Calculated properties

LDA predicts that a film, in (010) orientation, of Au1 Sn4 (ca. 12 Å thick) (remark: doubtful) has a N(E) within ~0.2 eV of EF of 0.526 states/eV per atom.

PBEsol predicts that the neutral As self-interstitial in As5 Au1 Sr8 (I-4) (28-atom simulation cell, with respect to the elemental phases) has a formation energy of 0.09 eV.